Computed values

Task: estimate the r²SCAN+U result for Mn<sub>2</sub>(HPO<sub>3</sub>)F<sub>2</sub> [#62] (at T = 600 K).
Answer: frequency below which heat is carried in 100 nm grains (50%) 61 cm-1 and frequency below which heat is carried in 100 nm grains (90%) 218 cm-1

Q: What does r²SCAN give for Gd<sub>3</sub>InO<sub>6</sub> [#36] (at T = 600 K)?
A: The frequency below which heat is carried in 100 nm grains (50%) is 55 cm-1 and the frequency below which heat is carried in 100 nm grains (90%) is 200 cm-1.

Q: What does r²SCAN+rVV10 give for LaCuTe<sub>2</sub> [#14] (at T = 300 K)?
A: The frequency below which heat is carried in 100 nm grains (50%) is 35 cm-1 and the frequency below which heat is carried in 100 nm grains (90%) is 94 cm-1.

Task: estimate the r²SCAN result for HfTeO<sub>5</sub> [#15] (at T = 600 K).
Answer: frequency below which heat is carried in 100 nm grains (50%) 102 cm-1 and frequency below which heat is carried in 100 nm grains (90%) 307 cm-1

Q: What does r²SCAN give for BaPr2Sc2O7 [P42/mnm] (at 600 K)?
A: The frequency below which heat is carried in 100 nm grains (50%) is 56 cm-1 and the frequency below which heat is carried in 100 nm grains (90%) is 303 cm-1.

Task: estimate the r²SCAN+U result for CaFeO2Cl [C2/m] (at 300 K).
Answer: frequency below which heat is carried in 100 nm grains (50%) 91 cm-1 and frequency below which heat is carried in 100 nm grains (90%) 281 cm-1

Q: What does r²SCAN give for TlIn3S5 [C2/m] (at 300 K)?
A: The frequency below which heat is carried in 100 nm grains (50%) is 61 cm-1 and the frequency below which heat is carried in 100 nm grains (90%) is 202 cm-1.

Q: What does r²SCAN give for MgSn<sub>2</sub>O<sub>5</sub> [#63] (at T = 600 K)?
A: The frequency below which heat is carried in 100 nm grains (50%) is 82 cm-1 and the frequency below which heat is carried in 100 nm grains (90%) is 326 cm-1.

Task: estimate the r²SCAN+U result for NiPdO<sub>3</sub> [#148] (at T = 300 K).
Answer: frequency below which heat is carried in 100 nm grains (50%) 112 cm-1 and frequency below which heat is carried in 100 nm grains (90%) 215 cm-1

Q: What does r²SCAN+rVV10 give for YPaS<sub>4</sub> [#12] (at T = 300 K)?
A: The frequency below which heat is carried in 100 nm grains (50%) is 64 cm-1 and the frequency below which heat is carried in 100 nm grains (90%) is 138 cm-1.

Task: estimate the r²SCAN result for CuAu-I-type MnPd (at T = 300 K).
Answer: frequency below which heat is carried in 100 nm grains (50%) 118 cm-1 and frequency below which heat is carried in 100 nm grains (90%) 183 cm-1

Task: estimate the r²SCAN+U result for V<sub>2</sub>(SO<sub>4</sub>)<sub>3</sub> [#15] (at T = 300 K).
Answer: frequency below which heat is carried in 100 nm grains (50%) 67 cm-1 and frequency below which heat is carried in 100 nm grains (90%) 291 cm-1